Within r2SCAN+U, W3O8 (P21) is found to have a G-modulus of 34 GPa and a Young modulus of 92 GPa.
Within r2SCAN+rVV10, chalcopyrite CdSnP2 is found to have a computed energy gap of 0.81 eV. As measured, it has a band gap of 1.17 eV (chalcopyrite).
MoO3 (Pc) (temperature: 900, bands: hse06, carriers: electrons, doping: 19) was studied in r2SCAN's bands fitted to HSE06's (with spin-orbit coupling), where its SOC-included HSE06 gap of the input bands equals 3.27 eV.
Within r2SCANh, Na5Cu3Ti4O12 (C2/m) is found to have a computed energy gap of 2.38 eV.
Within r2SCAN+rVV10, Mo5Ru(0001) (P-3m1) is found to have a specific surface energy of 3.16 J m⁻².
Zr6Al2N(1 1 1) (Fm-3m) was studied in r²SCAN, where its specific surface energy equals 1.71 J m⁻².
Within r2SCAN+rVV10, InSn3As (P-42m) is found to have a mean atomic volume of 32.2 Å3/atom.
Within HSE06 with spin-orbit coupling where it matters, averaged at 300 K, Tl4CaO3 (R-3m) (carriers: both) is found to have an average effective mass of holes with the HSE06 hybrid functional of 0.62 m_e.
Within strained cells' levels (r2SCAN, without spin-orbit coupling), MgHg3As16 (P1) (temperature: 600, bands: hse06, carriers: electrons, doping: 19) is found to have a deformation potential Ξ of the conduction band of 1.2 eV.
Ba6Sr4Mg2Ga2OsTa2W3O30 (Immm) was studied in r2SCAN+U, where its bulk modulus B equals 159 GPa.
Hg3UO6(10-10) (R-3) was studied in r²SCAN, where its specific surface energy equals 0.41 J m⁻².
Within r²SCAN, LaRhSn (P-62m) is found to have a net transport spin polarization along the majority-spin direction of 0.00 %, a lowest plasma frequency ωp along any direction of 2.59 eV, a largest principal plasma frequency of 2.92 eV, a resistivity scaling figure of merit ρ0 × λ of 20.7 10⁻¹⁶ Ω m², a ρ0λ along the optimal transport axis of 17.5 10⁻¹⁶ Ω m² and a resistivity times electron mean free path along the axis where the product is largest of 22.9 10⁻¹⁶ Ω m².